Simulation summary

| Compound | Case | Method | Remark | Result |
|---|---|---|---|---|
| SiO2 (amorphous, OH coverage 4.1 nm⁻²) | reaction O-H* + SiHCl3 → O-SiCl3* + H2 (first ligand exchange), simulation box cross-sectional area: 1.45 nm2 | rev-vdW-DF2//r²SCAN+rVV10 | not checked against measurements; one patch of a glass that a learned potential made | adsorption energy before reaction (negative if bound) -0.63 eV; reaction energy (from the separated reactants to the separated products) -1.04 eV; reaction energy (from the separated reactants to the separated products, at the best site found) -1.31 eV; reaction energy (from the separated reactants to the adsorbed products, before desorption) -1.09 eV; desorption energy of the gaseous product 0.05 eV |
| H-terminated Si(001)-(2×1) except at the reaction site | reaction Si2H6(g) → Si2H5* + H* (dissociative adsorption) at neighbouring atoms of two dimers in one row (bare Si and bare Si), slab model with a 2.36 nm² lateral cell | r²SCAN+rVV10 | not checked against measurements | adsorption energy before reaction (negative if bound) -0.32 eV; reaction energy (from the separated reactants to the product) -2.61 eV |